DFT results

compound & symmetry & case & method & remark & result \\
\hline
monoclinic ZrO2 & P21/c & La on Zr's site next to N on O's site, in its lowest form at each charge & DFT-HSE06 & not checked against measurements & trace of the relaxation volume tensor for q = +1, E$_F$ at the VBM 16.2 Å3; relaxation volume of the defect with charge +1, electron chemical potential at the CBM 15.6 Å3 \\
TaB2 & P6/mmm & interstitial C, most stable site, C next to 2 B, host B displaced off the lattice sites & DFT-r2SCAN & the real crystal is probably full of vacancies, unlike this ideal one & shortest C-B interatomic distance 1.42 angstrom; distance from C to the nearest ideal B lattice site (vacant) 0.89 angstrom \\
zinc-blende GaAs & F-43m & As on Ga's site next to O on As's site, charge 0, spin 1/2, about C3v symmetry, nucleus: Ga with 1 O at 1.98 Å and 3 As at 2.45 to 2.51 Å, 3.82 Å from the atom with the most spin, mean of 3 alike & PBEsol on HSE06 geometries & this charge is never the stable one; the cell is far too small for this state; the isotropic part lacks core polarization & gallium-69 contact hyperfine constant 341 MHz; dipolar hyperfine coupling T(⁶⁹Ga) (A∥ = A$_{iso}$ + 2T) 5.29 MHz \\
the reaction CH3CHCHC* → CH3CCHC* + H* on Al-terminated Ni2Al3(10-11) & - & - & r²SCAN+rVV10//rev-vdW-DF2 & the same calculation in rev-vdW-DF2 missed its lab check & activation energy from the adsorbed reactant 1.08 eV \\